thermal ALD of HfSi on Si-terminated HfSi(210) (axes b < c < a) from HfBr4, then SiHCl3, then H2, doses: 10 Pa for 2 s then 100 Pa for 10 s then 100 Pa for 10 s, with 5 s purges; a mean-field microkinetic model on r2SCAN+rVV10//rev-vdW-DF2 (worse than guessing on published processes) (remark: this model missed its lab check; some by-products' volatility is assumed; no growth of HfSi; that may be false, as this functional puts deposition too far uphill); net Hf deposition per ALD cycle at 100 °C: 0.00 atoms/nm²; net Si deposition per ALD cycle at 100 °C: 0.00 atoms/nm²; net Hf deposition per ALD cycle at 400 °C: 0.00 atoms/nm²; net Si deposition per ALD cycle at 400 °C: 0.00 atoms/nm²